First-principles data

Al3BAs4 (space group P-43m) by PW91 (remark: doubtful: it includes the strain energy of another functional's geometry) -> energy of mixing from BAs and AlAs in the F-43m structure 134.9 meV/atom
BeAlB, (110) surface slab, around 9 angstroms thick, outermost aluminum swapped out for zinc by PBE -> work function 4.8 eV